Q: What does RPBE//rev-vdW-DF2 give for the reaction Hf(CH3)2Cp2* + H* → Hf(CH3)2(Cp)* + CpH* on Si-terminated HfSi(210) (axes b < c < a) (remark: this method puts whole depositions too far uphill)?
A: The reaction energy with each species adsorbed separately is 0.29 eV.